First-principles data

Crystal	Symmetry	Functional	N(E) within ~0.4 eV of E<sub>F</sub> [states/eV per atom]
orthorhombic indium gold oxide (InAuO)	Cmme	GGA-PBE	0.115